Compound, Space group, Case, Method, Remark, "Nearest-neighbour S–Zr distance, charge state -2 [angstrom]", Magnitude of the S displacement from its lattice site for defect charge -2 [angstrom]
ZrO2, Pca21, "S on O's site, on the 4a site with 3 Zr + 1 O neighbours at a mean 2.23 Å", r2SCAN, this charge state isn't settled, 2.40, 0.40